Calculated properties

RPBE on r2SCAN geometries gives Ta impurity in IrSi in #62 (rich limits from the elemental reference phases or the onset of spontaneous vacancy formation, neglecting secondary compound phases) (remark: the same calculation in r2SCAN missed its lab check; this route is in doubt) an equilibrium activation energy of diffusion by Ir vacancies, from its most stable site (Ir-rich) of 5.41 eV and an equilibrium activation energy of diffusion by Ir vacancies, from its most stable site (Si-rich) of 3.14 eV.